Computed values

MgCN2 [R-3m], +1% biaxial strain in the (11-20) plane; optB86b-vdW; calculated smallest direct gap 4.623 eV